Computed values

| Compound | Space group | Case | Theory | Remark | Result |
|---|---|---|---|---|---|
| Ti2Mo2SeTe7 | P3m1 | P substituting for Te (site 2 of 7), 1 in 21 | r²SCAN+SOC | - | N(E) within ~0.4 eV of E_F 0.327 states/eV per atom |
| La4SbTe7 | P-4m2 | neutral missing Te atom (site 3 of 5), 24-atom supercell | rMS-RPBEl | - | N(E) within ~0.4 eV of E_F 0.166 states/eV per atom |
| Co2SrGeP | I4mm | Pb incorporated on the Ge sublattice, 1/5 substitution | r2SCAN | - | N(E) within ~0.4 eV of E_F 0.541 states/eV per atom |
| Ti2ScBa3O9 | P-3m1 | Sn incorporated on the Ti sublattice, 1/4 substitution | rMS-RPBEl | - | N(E) within ~0.4 eV of E_F 0.564 states/eV per atom; degree of spin polarisation around E_F -3.74 %; cell spin magnetic moment 0.223 Bohr magnetons; maximum local spin moment 0.026 Bohr magnetons |
| TiZr2Se3Te3 | Cm | - | r²SCAN+rVV10 | - | N(E) within ~0.4 eV of E_F 0.278 states/eV per atom |
| Al3Ga2RuSc3 | P31m | neutral missing Al atom, 27-atom supercell | HISS | - | N(E) within ~0.4 eV of E_F 0.401 states/eV per atom |
| WPd4 | R-3m | Ag substituting for Pd (next to 12 Pd), 1 in 28 | HSE06 | - | N(E) within ~0.4 eV of E_F 0.738 states/eV per atom |
| Sc5Si3 | P6_3/mcm | neutral missing Sc atom (8-fold site), 32-atom supercell | MS2 | - | N(E) within ~0.4 eV of E_F 0.541 states/eV per atom |
| La2Pt3AgGe4 | C222 | Sb substituting for Ge (site 3 of 3), 1 in 12 | PBEsol | - | N(E) within ~0.4 eV of E_F 0.436 states/eV per atom |
| Ir5AuZn6 | Immm | neutral Au-on-Ir antisite (site 1 of 3), 24-atom cell | r2SCAN | - | N(E) within ~0.4 eV of E_F 0.342 states/eV per atom |
| AuIr3Ca2Ge4 | P-4m2 | neutral Au-on-Ge antisite (site 2 of 3), 30-atom supercell | rev-vdW-DF2 | doubtful: the average over energy may be far from the value at the Fermi level itself, and can even change the other way | N(E) within ~0.4 eV of E_F 0.571 states/eV per atom |
| InAg2Au | I4/mmm | neutral missing Au atom, 36-atom supercell | HSE06 | - | N(E) within ~0.4 eV of E_F 0.261 states/eV per atom |
| Al3CoMn2 | P4/mmm | Sn incorporated on the Al sublattice (12-fold site), 1/12 substitution | LDA | - | N(E) within ~0.4 eV of E_F 0.516 states/eV per atom; degree of spin polarisation around E_F -29.13 %; cell spin magnetic moment 18.66 Bohr magnetons; maximum local spin moment 2.508 Bohr magnetons |
| Ga4Au3Sr2Sb | C222 | Li incorporated on the Ga sublattice (site 2 of 3), 1/12 substitution | LDA | - | N(E) within ~0.4 eV of E_F 0.401 states/eV per atom |
| Sc3Se | Cmcm | - | LAK | - | N(E) within ~0.4 eV of E_F 0.849 states/eV per atom |
| ε-TaN | P-62m | - | rVV10 | - | N(E) within ~0.4 eV of E_F 0.111 states/eV per atom |
| Ag3CdCa4 | Im-3m | - | PBEsol | - | N(E) within ~0.4 eV of E_F 0.696 states/eV per atom; highest phonon frequency at q = 0 for the cell used in the calculation 199.5 cm⁻¹; energy of mixing ΔE_mix (reference states: CaAg and CaCd, both in space group Pm-3m) 14.51 meV/atom |
| Cu3AuAg6 | C2 | - | GAM | doubtful: the k-mesh, or the interpolation on it, may be too coarse | N(E) within ~0.4 eV of E_F 0.264 states/eV per atom |
| Ag8Pt23Ir | P4/mmm | - | TM | - | N(E) within ~0.4 eV of E_F 0.866 states/eV per atom |
| Ni6Sc2B | Fm-3m | - | r2SCAN | doubtful: the average over energy may be far from the value at the Fermi level itself, and can even change the other way | N(E) within ~0.4 eV of E_F 0.467 states/eV per atom |
| Mn8Ta3Ti | P3m1 | Zr incorporated on the Ta sublattice (next to 12 Mn, 3 Ta and 1 Ti), 1/9 substitution | OFR2 | - | N(E) within ~0.4 eV of E_F 1.161 states/eV per atom; degree of spin polarisation around E_F 13.20 %; maximum local spin moment 1.185 Bohr magnetons |
| zeta-Fe2N-type W2C | - | - | LDA | - | N(E) within ~0.4 eV of E_F 0.491 states/eV per atom |
| InZn2LaMg | I-4m2 | - | r²SCAN+SOC | - | N(E) within ~0.4 eV of E_F 0.496 states/eV per atom |
| IrRh6Co7 | P3m1 | - | OFR2 | - | N(E) within ~0.4 eV of E_F 1.191 states/eV per atom; degree of spin polarisation around E_F -9.25 %; maximum local spin moment 1.880 Bohr magnetons |
| InSc3S | Pm-3m | neutral missing Sc atom, 40-atom supercell | r²SCAN+D3(BJ)-ATM | - | N(E) within ~0.4 eV of E_F 0.554 states/eV per atom |
| epsilon-Ti2N | - | - | revTPSS | - | N(E) within ~0.4 eV of E_F 0.504 states/eV per atom |
| Co7Ti4Ge6 | Im-3m | Sn incorporated on the Ge sublattice, 1/12 substitution | HISS | - | N(E) within ~0.4 eV of E_F 0.589 states/eV per atom |
| Mn2FeSn3 | Cmmm | Al substituting for Sn (site 1 of 2), 1 in 18 | r2SCAN | - | N(E) within ~0.4 eV of E_F 0.535 states/eV per atom; degree of spin polarisation around E_F -13.08 %; cell spin magnetic moment 50.83 Bohr magnetons; maximum local spin moment 3.506 Bohr magnetons |
| Ti6PdBi | Pm-3 | - | r2SCAN | - | N(E) within ~0.4 eV of E_F 1.022 states/eV per atom |
| Pt3IrSb8 | R-3 | neutral missing Pt atom, 24-atom supercell | rMS-RPBEl | - | N(E) within ~0.4 eV of E_F 0.399 states/eV per atom |
| D019 Ir3W | - | - | LAK | - | N(E) within ~0.4 eV of E_F 0.523 states/eV per atom |
| Mg2Rh2Zn | P4/mbm | neutral Mg-on-Zn antisite, 40-atom cell | PBEsol | - | N(E) within ~0.4 eV of E_F 0.546 states/eV per atom |